First-principles data

Ca3CdZnAs2S2 (space group P2/m)
functional: r2SCAN+rVV10
magnetic moment: 0.0 μ_B/atom

Ac2MgGeO6 (space group R32)
functional: DFT-HSE06
magnetic moment: 0.0 μ_B/atom